With PBEsol+D3, we obtain for Hg substituting for Cd in Mg3CdS4 in P-43m (1 in 8) (remark: doubtful: it includes the strain energy of another functional's geometry) a ΔE_sub of 0.70 eV.
With r2SCAN+SOC, we obtain for the (100) surface of Sc3Ir2Cu in Cmmm (4.6 Å film) a WF of 3.40 eV.
Calculations on substitutional gallium on the molybdenum site in WC-type MoC (1/18 substitution) with r2SCAN+SOC yield a ΔE_sub of 4.28 eV.
Calculations on a neutral arsenic vacancy defect (site 1 of 3) in Ta2Nb4As3P3 in Imm2 (48 atoms/cell) with r²SCAN yield an avg. 1NN radial relaxation around the defect (+ outward, − inward) of 0.002 angstrom and a greatest distance moved by any host atom of 0.067 angstrom.
Calculations on MoAlSb in I4mm with HSE06 yield a calculated E_gap of 0.00 eV.
Calculations on a neutral Pd vacancy (9-fold site) in SrPd3Si in P4/nmm (40-atom cell, from the pure elements) with HSE06 (remark: doubtful: it includes the strain energy of another functional's geometry) yield a formation enthalpy of 1.50 eV.
Calculations on Mo3Co in Pm-3n with LDA yield a net magnetization of 0.24 Bohr magnetons per atom.
With PBEsol, we obtain for the (10-10) NiAgCu4 surface in P-3m1 (6.7 Å slab) a net magnetization of 0.06 Bohr magnetons per atom.
Calculations on Y4CS3 in I4/mmm with HISS yield a DOS near EF (about ±0.4 eV) of 0.245 states/eV per atom.
Calculations on Te substituting for Sb (site 3 of 3) in Ga7As2Sb5 in I-4m2 (1 in 10) with HSE06 (remark: doubtful: it includes the strain energy of another functional's geometry) yield a ΔE_sub of 0.54 eV.
Calculations on the (100) Fe3PtNi3 surface in I4mm (3.8 Å slab) with PBEsol (remark: doubtful: the cell's symmetry or starting geometry may have kept it from a lower structure) yield a WF of 4.53 eV.
With TM, we obtain for a neutral gallium vacancy defect (site 3 of 3) in Mg6InGa5 in C2/m (24 atoms/cell) a DOS near EF (about ±0.4 eV) of 0.389 states/eV per atom.